{"compound": "WMn2B4", "space_group": "Immm", "system": "Mn–W antisite pair, charge: 0", "method": "DFT-r2SCAN", "defect formation energy E_form of a closely spaced antisite pair [eV]": 0.51}
{"compound": "Ca2Cu2Zn15", "space_group": "R-3m", "system": "Cu–Zn antisite pair, charge: 0", "method": "DFT-r2SCAN", "defect formation energy E_form of a closely spaced antisite pair [eV]": -0.26}
{"compound": "Zr2CoSi2", "space_group": "C2/m", "system": "Co and Si on each other's sites, charge: 0", "method": "DFT-r2SCAN", "defect formation energy E_form of a closely spaced antisite pair [eV]": 2.17}
{"compound": "CrV2S4", "space_group": "C2/m", "system": "Cr–V antisite pair, charge: 0", "method": "DFT-r2SCAN", "defect formation energy E_form of a closely spaced antisite pair [eV]": 0.31}
{"compound": "BaCu2P4", "space_group": "Fddd", "system": "Ba–Cu antisite pair, charge: 0", "method": "DFT-r2SCAN", "defect formation energy E_form of a closely spaced antisite pair [eV]": 4.29}
{"compound": "La2CuMnSe5", "space_group": "Cmc21", "system": "Cu–Mn antisite pair, charge: 0", "method": "DFT-r2SCAN", "defect formation energy E_form of a closely spaced antisite pair [eV]": 0.37}
{"compound": "Zr2N2S", "space_group": "P-3m1", "system": "N–S antisite pair, charge: 0", "method": "DFT-r2SCAN", "defect formation energy E_form of a closely spaced antisite pair [eV]": 4.95}
{"compound": "Ba3NiRu2O9", "space_group": "P63/mmc", "system": "Ni–Ru antisite pair, charge: 0", "method": "r2SCAN+U", "defect formation energy E_form of a closely spaced antisite pair [eV]": 1.76}
{"compound": "ordered Hg0.25Cd0.75Se", "space_group": "P-43m", "system": "Cd–Hg antisite pair, charge: 0", "method": "r2SCAN+rVV10", "defect formation energy E_form of a closely spaced antisite pair [eV]": -0.01}
{"compound": "MnCoAl2", "space_group": "P4/mmm", "system": "Co–Mn antisite pair, charge: 0", "method": "DFT-r2SCAN", "defect formation energy E_form of a closely spaced antisite pair [eV]": 0.89}
{"compound": "trigonal GeSb4Te7", "system": "Ge–Sb antisite pair, charge: 0", "method": "r2SCAN+rVV10", "defect formation energy E_form of a closely spaced antisite pair [eV]": 0.07}
{"compound": "ZrVSi", "space_group": "P4/nmm", "system": "V–Zr antisite pair, charge: 0", "method": "DFT-r2SCAN", "defect formation energy E_form of a closely spaced antisite pair [eV]": 2.20}